DFT results

Task: estimate the r²SCAN+rVV10+SOC result for Zr2Sn3Se10 (No. 12).
Answer: calculated minimum vertical band gap 0.975 eV

Task: estimate the HSE06 result for AgCuGa2Te3Se (No. 1).
Answer: calculated energy band gap 1.21 eV

Q: What does vdW-DF-C09 give for LiCaCoH6 (F-43m)?
A: The calculated minimum vertical band gap is 1.845 eV.

Task: estimate the PBEsol result for TiRu3Al2(11-20) surface (No. 164) (d_slab = 8.5 Å).
Answer: workfunction 4.76 eV

Q: What does optB88-vdW give for a substitutional Bi impurity at the S site (BiS) in orthorhombic AgCNS (sublattice concentration 1/8) (remark: doubtful: it includes the strain energy of another functional's geometry)?
A: The substitution energy is 2.28 eV.

Q: What does r²SCAN+rVV10 give for a neutral Ga interstitial in Ga3Al3P4Sb2 (Cm) (36-atom cell, from the pure elements) (remark: doubtful: it includes the strain energy of another functional's geometry)?
A: The E_form is 3.05 eV.

Q: What does r2SCAN give for LaPdGa (No. 187)?
A: The cell parameter a is 4.469 Å and the lattice parameter c is 3.995 Å.

Task: estimate the PET-OMat-S (machine-learned potential) result for WRhPt (No. 107).
Answer: G_H 121.2 GPa, polycrystalline Young's modulus (Hill) 312.2 GPa, single-crystal elastic constant C11 450.1 GPa, single-crystal elastic constant C12 121.9 GPa, single-crystal elastic constant C13 166.2 GPa and single-crystal elastic constant C33 397.7 GPa

Task: estimate the PBEsol result for Rh5Si3(010) surface (No. 55) (d_slab = 10.1 Å).
Answer: surface energy γ 2.25 J m-2

Task: estimate the HSE06 result for CdSiN2(110) surface (No. 122) (d_slab = 6.7 Å).
Answer: average nearest-neighbor distance 1.807 Å, film thickness (nucleus to nucleus) 5.784 Å and shortest interatomic distance d_min 1.642 Å

Task: estimate the PBEsol result for the (100) surface of CaIrPtSi2 (P4/nmm) (6.1 Å film).
Answer: density of states within about 0.2 eV of the Fermi energy 0.551 states/eV per atom

Task: estimate the PBEsol result for Fe3Pt2Ni(110) surface (No. 123) (d_slab = 3.7 Å).
Answer: magnetic moment per atom 1.77 μB/atom